wurtzite ZnO (P63mc), Cu on Zn's site next to interstitial Li, charge +1, C1 symmetry, local vibrational mode: the 2nd highest of 2, mostly of atoms other than the defect's Li, in a phonon gap
functional: RPBE at r2SCAN's lattice
remark: its lab check passed, but had no case like this
harmonic wavenumber: 306 cm^-1

m-hafnium oxide, W interstitial (W(i)), total magnetization (μB): 0 for q = +4, 1 for q = +3
functional: r2SCAN meta-GGA
remark: the spin is unsure; a lower electronic state was found; such values missed their lab check
E(q = +4, Req of q = +3) − E(q = +4, Req of q = +4): 0.93 eV
Huang-Rhys parameter for charge state +4, from the relaxed geometry of charge state +3: 24
effective harmonic phonon energy of the q = +4 potential energy curve in the +4/+3 configuration coordinate diagram: 31 meV
E(q = +3, Req of q = +4) − E(q = +3, Req of q = +3): 0.93 eV
Huang-Rhys parameter for charge state +3, from the relaxed geometry of charge state +4: 25
effective harmonic phonon energy of the q = +3 potential energy curve in the +4/+3 configuration coordinate diagram: 30 meV

β-Si3N4(0001) with a mixed termination of 6.0 NH2 nm⁻² and 6.0 NH nm⁻², etch step (*N)2(*NH)SiF + HF(g) + H2O(g) → (*N)2SiF2···*NH2 + H2O(g) (HF adding across the Si-N back bond (to *NH), with H2O as the proton's relay; biaxially strained by -4%), cell area 1.38 nm²
functional: HSE06-D3(BJ)//r2SCAN+rVV10 with a CCSD(T) cluster correction
remark: r2SCAN+rVV10 missed its lab check on barriers; other bonds change too
barrier height ΔE‡ above the adsorbed pre-reaction complex: 1.75 eV
transition-state energy minus the sum of the isolated reactant energies: 0.42 eV
reverse barrier height (from an intermediate state): 0.92 eV
overall reaction barrier, taken as the greatest climb from any state to a later one on the energy profile including desorption: 1.77 eV

SiH3N(C(CH3)(NCH3))(CH3)* → Me-amd* + SiH3* on the Co(0001) surface, Me-amd: N,N'-dimethylacetamidinate
functional: harmonic transition-state theory on RPBE//rev-vdW-DF2
remark: it probably has a faster way to split; only an estimate, as no saddle converged; a reactant or product has no intact minimum
log₁₀(k_−1/s⁻¹), reverse step, per site with θ = 1 for each reacting adsorbate, T = 300 °C: 3.3

HfSiO4 (I41/amd), Ti migration by the interstitial mechanism, path: the lowest for long-range travel along one line, charge +4
functional: DFT (PBEsol)
remark: depends on the cell's size; a rival form or path lies close; not checked against measurements
lowest principal value of the elastic dipole difference, saddle point minus orientation-averaged ground state (positive = expansive): -4.6 eV
middle principal value of the elastic dipole difference between the transition state and the orientational average of the ground state, positive for expansion: -4.0 eV
largest eigenvalue of ΔPij = Pij(saddle) − ⟨Pij(ground state)⟩ averaged over orientations (positive for lattice expansion): 8.6 eV

single Pt adatom at an A step (with a square microfacet) of Ag(111)
functional: DFT (PBEsol)
remark: the adatom is metastable, as it's lower once it enters or rearranges the surface
E_step − E_terrace (adatom at the lower step edge): -1.052 eV

beta-gallium oxide (C2/m), S-vacancy pair (S(O)–V(Ga)), 4 O around the Ga site (mean 1.84 Å) and 3 Ga around the O site (mean 1.87 Å), M = 1 μ_B for charge 0, 0 μ_B for charge -1
functional: HISS
remark: the same atoms are lower as another defect; the host also self-traps holes; such values missed their lab check
0 K emission peak width (FWHM) for capture of a VBM hole by the -1 charge state: 0.51 eV

amorphous InGaZnO4 with 6.9 OH per nm², C atom (in C5H8InO3; bonded to 3 H and C; one of 2 alike) of the adsorbed product of the step O-In(acac)2* + H2O → O-In(OH)(acac)* + Hacac (earlier: In(acac)3 binds at O-H and loses acac as Hacac), coverage 0.86 per nm²
functional: r2SCAN+rVV10
remark: one small patch, and a learned potential made the glass; the surface is metastable, as it has a lower form; the product may have lower forms
height relative to the topmost heavy atom of the surface before adsorption: 1.5 Å